r²SCAN predicts that Y2P4O13 (space group C2/c) has a ΔE_f of -2.87 eV per atom.

r2SCAN+Gutzwiller predicts that Ti4CoBi2 (space group I4/mcm) has a mass enhancement in the Gutzwiller approximation of 1.12 and an RMS local magnetic moment along one axis on the most magnetic site (Gutzwiller approximation) of 1.55 Bohr magnetons.

r²SCAN gives ScNi3 (space group Pm-3m) a shear elastic modulus of 81 GPa and an E of 208 GPa.

r²SCAN predicts that the (211) surface of HfVMo (space group Imma) has a WF of 3.88 eV.

PBEsol+DMFT at 600 K with a fixed double counting predicts that Fe3Rh (space group P-6m2) has a proportion of states on the magnetic ions at the poorer edge of the DMFT band gap, defined as 0 if the gap is absent or set by a broad band of 0.00 %.

PBEsol+DMFT at 600 K, paramagnetic predicts that manganese tungstate (MnWO4) (space group P2/c) has a largest unscreened (instantaneous) local moment along one axis within DMFT of 4.83 Bohr magnetons, a maximum persistent local magnetic moment along one axis in the paramagnetic state (DMFT) of 4.80 Bohr magnetons and an E_g (DMFT, paramagnetic) of 2.75 eV.

r2SCAN+U gives Li3Zn3Ti6O16 (space group P2_1) a compression modulus of 139 GPa.

PBEsol+DMFT at 600 K with a fixed double counting, paramagnetic gives LaVGe3 (space group P63/mmc) (double counting: fixed, bands: pbesol, kelvin: 600) a charge gap of the paramagnetic DMFT solution of 0.0 eV, a m*/m_band (DMFT) of 1.25, a Sommerfeld parameter γ per f.u. in dynamical mean-field theory (DMFT) of 5.2 mJ/(mol K²), a maximum persistent local magnetic moment along one axis in the paramagnetic state (DMFT) of 0.30 Bohr magnetons and a largest unscreened (instantaneous) local moment along one axis within DMFT of 1.91 Bohr magnetons.

r²SCAN predicts that YMoF6 (space group R-3) has a largest atomic magnetic moment of 1.73 Bohr magnetons, a spontaneous magnetization of 0.00 T and an E(lowest non-FM order) − E(FM) of -2 meV per magnetic atom.

r²SCAN predicts that Sc3P2 (space group Pnma) has a mass density of 3.46 g/cm³, a decomposition energy (negative if stable) of -24 meV atom⁻¹, a cohesive energy of the solid of 5.20 eV per atom and a total DOS at the Fermi energy of 0.51 per eV per atom.

GGA-PBEsol predicts that In4GeSb2Te (space group I-42m) has a calculated E_g of 0.00 eV.

HSE predicts that Ag2BeSnTe4 (space group I-42m) has a calculated E_g of 0.29 eV.